When the AlInAs2 (100) [P-4m2] [zincblende (110)]/ZnSe (110) [F-43m] interface is calculated with r2SCAN+rVV10, the interfacial work of separation is 1.46 J/m^2, the smallest atom-to-atom distance between the two slabs is 2.39 Å and the interface dipole potential step is 0.10 eV. When the CuAu (101)–MoC (10−11) (tungsten carbide type) interface is calculated with r2SCAN+rVV10, the interfacial work of separation is 2.95 J/m^2, the work of adhesion (capped at twice the metal surface energy) is 2.81 J/m^2, the Young contact angle θ_Y is 0 ° and the metal–substrate distance is 2.20 Å. When the LaAlO3 (110) [Pm-3m]/PbSe (110) [Fm-3m] interface is calculated with r2SCAN+rVV10, the interfacial work of separation is 0.58 J/m^2, the shortest nearest-neighbour distance across the interface is 2.44 Å and the interface dipole barrier is 0.21 eV. We ran r2SCAN+rVV10 on Pnnm NiSb2(110) on Pmc21 InGaN2(010) [wurtzite (10-10)] (remark: this method failed a lab check: work of separation) and found that its interfacial work of separation is 1.69 J/m^2.